Simulation summary

We ran r²SCAN+rVV10 on Y6C2Bi3 [I4/mmm, No. 139] and found that its occupied Bi 6p band center relative to the Fermi level is -2.97 eV. We ran r²SCAN+U+rVV10 on TlCoBr4 [P-1, No. 2] and found that its occupied Br 4p band center relative to the Fermi level is -2.38 eV. We ran r²SCAN+rVV10 on Tl3BiSn2Te6 [C2/m] and found that its occupied Te 5p band center relative to the Fermi level is -2.43 eV. When Sc2HfTe4 [C2/m, No. 12] is calculated with r²SCAN+rVV10, the occupied Te 5p band center relative to the Fermi level is -3.66 eV. When UMoC2 [Pnma, No. 62] is calculated with DFT (r2SCAN), the occupied C 2p band center relative to the Fermi level is -3.47 eV. We ran r²SCAN+rVV10 on CaPb2As2 [R-3m, No. 166] and found that its occupied As 4p band center relative to the Fermi level is -2.95 eV. We ran DFT (r2SCAN) on La9B3C6I5 [Pmmn, No. 59] and found that its occupied C 2p band center relative to the Fermi level is -3.50 eV, its number of electrons in occupied 5p states per I atom is 5.2 and its occupied I 5p band center relative to the Fermi level is -5.15 eV. When CeSb [P4/mmm] is calculated with r²SCAN+rVV10, the occupied Sb 5p band center relative to the Fermi level is -2.67 eV. We ran r²SCAN+rVV10 on Y6Si2AsTe3 [C2/m, No. 12] and found that its occupied As 4p band center relative to the Fermi level is -3.03 eV, its number of electrons in occupied 5s states per Te atom is 1.6, its occupied Te 5s band center relative to the Fermi level is -12.18 eV, its number of electrons in occupied 5p states per Te atom is 4.6 and its occupied Te 5p band center relative to the Fermi level is -3.81 eV. When CuGePSe [R3m] is calculated with DFT (r2SCAN), the occupied P 3p band center relative to the Fermi level is -4.61 eV, the number of electrons in occupied 4p states per Se atom is 4.7 and the occupied Se 4p band center relative to the Fermi level is -3.98 eV. We ran DFT (r2SCAN) on Chevrel-phase CeMo6Se8 and found that its occupied Se 4p band center relative to the Fermi level is -3.53 eV. We ran r²SCAN+rVV10 on La4Sb2AsTe [P2/m, No. 10] and found that its occupied Sb 5p band center relative to the Fermi level is -2.19 eV, its number of electrons in occupied 4s states per As atom is 1.5, its occupied As 4s band center relative to the Fermi level is -10.40 eV, its number of electrons in occupied 4p states per As atom is 3.9, its occupied As 4p band center relative to the Fermi level is -2.40 eV and its number of electrons in occupied 5s states per Te atom is 1.6. We ran r²SCAN+rVV10 on La4Sb3As [Cmmm, No. 65] and found that its occupied Sb 5p band center relative to the Fermi level is -1.60 eV, its number of electrons in occupied 4s states per As atom is 1.6, its occupied As 4s band center relative to the Fermi level is -9.77 eV, its number of electrons in occupied 4p states per As atom is 3.9 and its occupied As 4p band center relative to the Fermi level is -1.77 eV. We ran r²SCAN+rVV10 on rock salt tin telluride and found that its occupied Te 5p band center relative to the Fermi level is -3.45 eV. We ran DFT (r2SCAN) on CrAmS3 [Pnma] and found that its occupied S 3p band center relative to the Fermi level is -3.03 eV. When La6Si2AsTe3 [C2/m, No. 12] is calculated with r²SCAN+rVV10, the occupied As 4s band center relative to the Fermi level is -10.35 eV, the number of electrons in occupied 4p states per As atom is 3.8, the occupied As 4p band center relative to the Fermi level is -2.35 eV, the number of electrons in occupied 5s states per Te atom is 1.6, the occupied Te 5s band center relative to the Fermi level is -11.64 eV and the number of electrons in occupied 5p states per Te atom is 4.5.